Computed values

Within r²SCAN+rVV10, the reaction Zn-O + H2 → Zn-H + H-O of one molecule with one Zn-O bond in amorphous ZnSnO3 (at one 2.07 Å bond picked as typical, with the attacked Zn bonded to 4 O, and the leaving O to 3 Zn and 1 Sn at angles of 80°, 109° and 125° to the bond, before the molecule comes) (remark: a learned potential made the glass) is found to have a net Bader charge of the zinc atom under attack of 1.28 e and a Bader charge q(O) of the leaving atom of -1.27 e.